Compound; Space group; System; Theory; Remark; Result
acetic acid adsorbed on Ir(111), with a quarter layer of O in fcc hollows (2×2); -; 0.98 intact molecules per nm²; r²SCAN+rVV10; at best metastable, as a reacted form is lower in r2SCAN+rVV10; "net Bader charge of the adsorbate 0.10 e; ΔWF on adsorption -1.03 eV"
α-cristobalite SiO2(101) with a surface OCH3 density of 4.9 nm⁻²; -; "surface O atom (bonded to 2 Si; 2.3 Å below the surface's top heavy atom; one of 4 alike)"; r²SCAN ΔSCF on r²SCAN+rVV10 geometries; its lab check passed, but had no case like this; "O 1s core-electron binding energy (CEBE) relative to vacuum after calibration to a single measured line 537.03 eV; O 1s relative binding energy (substrate line set to zero) 0.18 eV; O 1s initial-state shift vs. the substrate line 0.01 eV; O 1s core-level shift from the substrate line (final-state part only) 0.17 eV"
transition state of the gas-phase protolysis Pt(CH3)3Cp + HCl → Pt(CH3)2CpCl + CH4; -; step 2 of 2 on the singlet surface; ωB97X-D3(BJ); -; "r(Pt–C) of the scissile bond 2.48 Å; MBO of the Pt–C bond that breaks in the reaction 0.37; r(H–Cl) of the scissile bond 2.24 Å; MBO of the H–Cl bond that breaks in the reaction 0.17; Pt-Cl bond distance (bond that forms during the reaction) 3.28 Å; MBO(Pt–Cl) for the bond formed during the reaction 0.23"
diamond (carbon); -; F_{C}, charge 0, 1 unpaired e⁻, defect conc. 1E20/cm³; PBEsol (partly with r²SCAN force constants) + T-matrix and Boltzmann transport; "the same calculation in r2SCAN missed its lab check; leaves out scattering by the defect's spin or reorientation; from a small supercell, whose images affect the defect strongly"; "mean phonon-defect scattering rate τ⁻¹ at 4 THz from the mass perturbation VM alone 0.016 ns⁻¹; mean phonon-defect scattering rate τ⁻¹ at 6 THz from the mass perturbation VM alone 0.088 ns⁻¹; mean phonon-defect scattering rate τ⁻¹ at 8 THz from the mass perturbation VM alone 0.32 ns⁻¹; mean phonon-defect scattering rate τ⁻¹ at 12 THz from the mass perturbation VM alone 2.6 ns⁻¹; mean phonon-defect scattering rate τ⁻¹ at 16 THz from the mass perturbation VM alone 17 ns⁻¹; mean phonon-defect scattering rate τ⁻¹ at 24 THz from the mass perturbation VM alone 24 ns⁻¹"
a-InGaZnO4 (low density, 5.24 g/cc); -; "In atom (neighbours O at 2.06, 2.10, 2.15 and 2.16 Å; nearest metal Zn at 2.91 Å; 1.86 Å from the defect) at an O vacancy holding one H (charge 0; as H on metal; the missing O was bonded to 1 In and 2 Zn; nearest metals Zn at 1.8 Å, In at 1.9 Å, Zn at 2.1 Å, Zn at 2.5 Å and Zn at 3.2 Å)"; DFT (r2SCAN); "a learned potential made the glass; this form is never the stable one in HSE06"; "spin-up minus spin-down s-electron count in the atomic PAW sphere 0.031 electrons; on-site p spin magnetisation within the PAW radius 0.035 electrons; net spin of d character in the atom's projector augmented-wave sphere 0.021 electrons"
a-Al2O3 slab with 7.2 surface OH per nm²; -; TiCl4 adsorbed, supercell area of 1.11 nm²; transition-state theory on optB88-vdW//r²SCAN+rVV10; "not checked against measurements; one patch of a glass that a learned potential made; the slab has a lower form"; "molecular desorption activation energy from the local Arrhenius slope at 250 °C 1.40 eV; log10 of the molecular desorption rate constant in s⁻¹ at 150 °C 1.1; log10 of the molecular desorption rate constant in s⁻¹ at 250 °C 4.3; log10 of the molecular desorption rate constant in s⁻¹ at 350 °C 6.5; log10 of the molecular desorption rate constant in s⁻¹ at 450 °C 8.0"
full-Heusler SnZrNi2; -; r2SCAN lattice parameters and atomic positions; LAK; -; average Fermi velocity 4.32 ×10⁵ m/s
BHF adsorbed on W(110); -; -; r²SCAN+rVV10//rev-vdW-DF2; the same calculation in rev-vdW-DF2 missed its lab check; formation energy E_f with respect to gaseous BH3, HF and H2 -3.55 eV
SiHCl3 on the mixed silicon/titanium-terminated Ti5Si3 (0001) surface; -; -; r²SCAN+rVV10//rev-vdW-DF2; "the same calculation in rev-vdW-DF2 missed its lab check on binding energies; run without spin, with rev-vdW-DF2's change with spin added; the program warned about an electronic state"; "harmonic Gibbs free energy of adsorption at 10 Pa and 200 °C -1.40 eV; harmonic Gibbs free energy of adsorption at 10 Pa and 300 °C -1.14 eV; harmonic Gibbs free energy of adsorption at 10 Pa and 400 °C -0.89 eV"
Si(100)-(2×1), with one OH and one H on each dimer, and every OH on the same side of the row, after replacing 1.7 OH per nm² by Cl; -; 1.18 nm² cell; r²SCAN+rVV10; this method missed its lab check on level shifts; "VBM of the upper half of the slab vs. vacuum -5.53 eV; CBM of the slab's upper half vs. vacuum -4.17 eV"
Gd substituting for Hf paired with an O vacancy at the 180° domain wall on (010) in polar orthorhombic (Pca2₁) HfO2; -; wall propagation by O passage through the cation plane, tetragonal mode flipped with zero polar-layer shift (local Pbca stacking), total defect charge +1, sites (0, 0, 0) and (0.25, -0.25, 0.25) of the nonpolar prototype cell, 3-fold O site, areal pair density 1/(53 Å²); LDA on r²SCAN+rVV10 geometries; not checked against measurements; energy barrier for moving the defect-free domain wall over the same wall area 0.840 eV
monoclinic zirconia; -; Si_{Zr}, spin state with total moment 1 μB for defect charge +1 and 0 μB for defect charge 0, metastable form of the defect at charge 0; HISS; "it has rearranged away from the named sites; the host also self-traps holes; such barriers missed their lab check, and real ones can be far lower"; Marcus barrier for hole capture in charge state 0 0.00 eV
CCHCHC(O)CHC on the (10-15) surface of ruthenium; -; -; rev-vdW-DF2; -; "net Bader charge of the adsorbate -1.56 e; work-function difference between the surface with and without the adsorbate, one adsorbate per 1.35 nm² -0.11 eV; wavenumber of the stiffest harmonic adsorbate mode 3033 cm⁻¹"
clean (001)-oriented monoclinic HfO2 surface; -; "O atom (in C5H7O2; bonded to C, and to 2 Hf of the surface) of reacted acetylacetone (enol) (split into C5H7O2 (on Hf) and H (on O)), θ = 0.95 nm⁻²"; r²SCAN on r²SCAN+rVV10 geometries; "the surface is metastable, as it has a lower form; other products may be lower"; "net Bader charge of the oxygen atom in the ground state -1.25 e; net Bader charge of the core-ionized oxygen atom, core-hole charge included -0.76 e; Bader electron gain ΔN of the adsorbate in response to core ionization (overestimates the transferred charge) 0.20"
β-Si3N4(0001) with respective NH2 and NH surface densities of 6.0 and 6.0 nm⁻²; -; "reaction N-SiH2I* + H → N-SiH2* + HI (ligand's removal by a hydrogen atom; following N-H* + SiH2I2 → N-SiH2I* + HI; the grafted Si is bonded to one NH of the surface), simulation cell of area 1.50 nm²"; r²SCAN+rVV10; no other adsorption site was searched; zero-point energy correction to the adsorption energy before reaction 0.04 eV
CH2 adsorbed on bare CoSi2(111), ending in a Si-Co-Si trilayer; -; coverage 0.91 per nm², intact; rev-vdW-DF2; -; shortest bond from adsorbate C to surface Si 1.84 Å
amorphous InGaO_x (In/Ga = 1/2); -; O atom (bonded to 2 In and 2 Ga at 1.96 to 2.18 Å), no defects, quench #1; HSE06 on r²SCAN geometries; "such values missed their lab check; a learned potential made the glass"; C_Q (e²qQ/h) of ¹⁷O -3.29 MHz
Rh(EtCp)(cod) adsorbed on Rh(211); -; cod: 1,5-cyclooctadiene; r²SCAN+rVV10//rev-vdW-DF2; "the same calculation in rev-vdW-DF2 missed its lab check; some starts fell apart, so it may be short-lived; the slab's lower magnetic state isn't used"; "energy of adsorption (negative = exothermic) -3.89 eV; E_f [reference phases: Rh(s), CH4(g), H2(g)] 12.97 eV"
Co2YB2; I4/mmm, tetragonal; -; DFT (r2SCAN); not checked against measurements; "B s contribution to the projected density of states at the Fermi level 3 %; PDOS_B-p(EF)/ΣPDOS(EF) 21 %"
an isolated pair of neutral Cr and W atoms; -; lowest electronic state found, relative to the separate atoms; scalar-relativistic CCSD(T); "not checked against measurements; lacks spin-orbit coupling, which matters here"; "energy relative to the separated atoms at R = 1.1 Å 68.17 eV; energy relative to the separated atoms at R = 1.4 Å 8.586 eV; energy relative to the separated atoms at R = 1.5 Å 2.636 eV; energy relative to the separated atoms at R = 2 Å -1.949 eV"
clean GaN(10-10); -; "etch step (*Cl)2(*N)GaCl → the surface without it + GaCl3(g) (GaCl3 leaving; once the site has reacted with 3 Cl2), in-plane cell area of 0.99 nm²"; HSE06-D3(BJ)//r²SCAN+rVV10; "it's only for a move to another site; the saddle may be that of another motion"; calculated transition-state bandgap of the thin slab with surface states 2.49 eV
reaction Pt(acac)2* → Pt(acac)* + acac* on Si-terminated PtSi(011) (axes b < a < c); -; acac: acetylacetonate; rev-vdW-DF2; this method puts whole depositions too far uphill; ΔEr (each adsorbed species calculated separately) -3.31 eV
gaseous Pt(CO)2(PH3); -; name: dicarbonyl(phosphine)platinum; ωB97M-V//ωB97X-D3(BJ); -; "contribution of carbon 2p atomic orbitals to the molecular orbital holding the excess electron in the relaxed anion 51 %; contribution of oxygen 2p atomic orbitals to the molecular orbital holding the excess electron in the relaxed anion 18 %; contribution of phosphorus 3p atomic orbitals to the molecular orbital holding the excess electron in the relaxed anion 7 %; contribution of hydrogen 1s atomic orbitals to the molecular orbital holding the excess electron in the relaxed anion 6 %; fraction of the relaxed anion's excess-electron orbital outside the occupied free-atom shells 18 %; RMS radius of the excess-electron orbital in the relaxed anion 2.5 Å"
ordered Hf0.5Zr0.5O2; P2_1, monoclinic; H_{i}, alloy with ordered site occupancies; DD-RSH-CAM; "a lower state may be missing; the carriers may be the host's own; a further charge may be stable; this method missed its lab check"; "highest stable charge state 1 e; lowest stable defect charge state -1 e"